* HgPb3Te4 (Pm-3m): r²SCAN (remark: doubtful: the cell and its end members may not have kept one structure) mixing energy relative to PbTe and HgTe in the Fm-3m structure 32.88 meV atom⁻¹
* HgPbTe2 (P4/mmm): WC (remark: doubtful: it includes the strain energy of another functional's geometry) mixing energy relative to PbTe and HgTe in the Fm-3m structure 57.53 meV atom⁻¹